formula; space group; functional; remark; E_f [eV/atom]
Sc₂ZnGa; P4/mmm, #123; rev-vdW-DF2; -; -0.54
ZrTa₅Pt₂; P-4m2, #115; HSE06; doubtful: it includes the strain energy of another functional's geometry; -0.53
Cs₂RbInF₆; R-3, #148; PBEsol; -; -2.75
Nb4VZn; Amm2; HSE06; -; 0.02
NbVBr₆; I4/mmm, #139; HSE06; -; -1.06
BaSr3Cu2O4Se2; I4mm; PBEsol; -; -1.87
ZrCo₂BSi; I4mm, #107; LDA; -; -0.82
Cd2Pb2SSe2Te; Amm2; WC; doubtful: it includes the strain energy of another functional's geometry; -0.33
InAlSSe; Pm; vdW-DF2; -; -0.79
CuInAl₃GaO₈; R3m, #160; r²SCAN; -; -2.45
BeMgSn₂Sb₄; I-42m, #121; PBEsol; -; -0.02
K₂AlTlTe₄; I-42m, #121; PBEsol; -; -0.62
W₂IrPt; P4/mmm, #123; PET-OMat-S (machine-learned potential); -; -0.25
Zn₃GaN₄; P-43m, #215; PBEsol; -; 0.26
Ca₃Se₂Te; P-3m1, #164; HSE06; -; -2.07
Ra2SrS3; Immm; HSE06; -; -2.17